Computed values

Q: What does PBEsol on r²SCAN+rVV10 geometries give for V_O at the 180° (010) DW in polar o-phase HfO2 (Pca2_1) (with the tetragonal pattern reversed and the polar layers in register, which is locally Pbca, at +1% biaxial strain across the polar axis, charge 0, defect at (0.25, 0.75, 0.25) of the non-polar parent's cell, 3-fold O site, one defect per 53 Å² of wall, wall moving with oxygen crossing the cation plane) (remark: not checked against measurements)?
A: The barrier for the wall to step through the defect (easier direction) is 0.753 eV, the barrier for the wall to step through the defect (harder direction) is 0.800 eV, the highest overall climb for the wall to pass the defect (easier direction) is 0.865 eV, the highest overall climb for the wall to pass the defect (harder direction) is 0.878 eV and the barrier for the same area of wall without the defect is 0.836 eV.